Computed values

O vacancy with 2 added H atoms near the amorphous Hf0.5Zr0.5O2/amorphous SiO2 interface, 1.2 Å deep in a-Hf0.5Zr0.5O2, measured from interface 1 | r²SCAN (remark: one site in one model; a nearby site is lower; a lower state of another sort isn't counted; a lower structure may be missing; the passivant doesn't stay bonded at the defect; its depth differs with its charge; not checked against measurements) | binding energy (positive if bound) relative to 2 separate atoms of interstitial H 4.5 Å into the amorphous Hf0.5Zr0.5O2 (Fermi level at the VBM of amorphous Hf0.5Zr0.5O2) -1.71 eV